First-principles data

Compound, Space group, System, Method, Remark, Result
MgZr2Ir3 intermetallic, P4/mmm, -, hybrid DFT (HSE06), -, density of states within about 0.4 eV of the Fermi level 0.377 states/eV per atom
Ca2ScAg3 intermetallic, P4/mmm, -, r²SCAN+D3(BJ), -, density of states within about 0.4 eV of the Fermi level 0.679 states/eV per atom
C6CrMo2NbW2, Cm, -, LAK, -, density of states within about 0.4 eV of the Fermi level 0.326 states/eV per atom
C5Ge2Si7, Imm2, "neutral interstitial Si, supercell size: 28 atoms", r²SCAN+SOC, -, density of states within about 0.4 eV of the Fermi level 0.116 states/eV per atom
C2Hf2N3Ti3, Imm2, "neutral C monovacancy (next to 2 Hf and 4 Ti), supercell size: 50 atoms", DFT (r2SCAN), -, density of states within about 0.4 eV of the Fermi level 0.337 states/eV per atom
LaPd2Ge (lanthanum palladium germanide), Pnma, "Cd dopant on a Pd site, 1-in-16 replacement", DFT (r2SCAN), -, density of states within about 0.4 eV of the Fermi level 0.417 states/eV per atom
Mo2V2S3Te5, P3m1, "neutral Te-on-S antisite (site 3 of 3), 36-atom cell", hybrid DFT (HSE06), "doubtful: the cells may be in different spin or electronic states, so their differences needn't come from the stated change", density of states within about 0.4 eV of the Fermi level 0.136 states/eV per atom; spin polarisation near the Fermi level 4.77 %; net spin moment of the cell 6.538 μB; largest spin moment on one atom 1.610 μB
PtPdIn, C2/m, "neutral Pt vacancy (next to 6 In, 4 Pd and 2 Pt), 36-atom cell", HSE12, -, density of states within about 0.4 eV of the Fermi level 0.250 states/eV per atom
BCl12Sc7, R-3, "Mg dopant on a Sc site (next to 6 Cl), 1-in-14 replacement", DFT (r2SCAN), -, density of states within about 0.4 eV of the Fermi level 0.399 states/eV per atom
VRu3Si2 (vanadium ruthenium silicide), P4/mmm, "neutral Ru-on-Si antisite, supercell size: 24 atoms", DFT (r2SCAN), doubtful, density of states within about 0.4 eV of the Fermi level 0.519 states/eV per atom; spin polarisation near the Fermi level 26.90 %; net spin moment of the cell 2.571 μB; largest spin moment on one atom 1.079 μB
PtNi2Cu3 intermetallic, Cm, -, DFT (PBEsol), -, density of states within about 0.4 eV of the Fermi level 1.166 states/eV per atom
Ba2ScP2 (barium scandium phosphide), C2/c, -, r²SCAN+SOC, -, density of states within about 0.4 eV of the Fermi level 0.593 states/eV per atom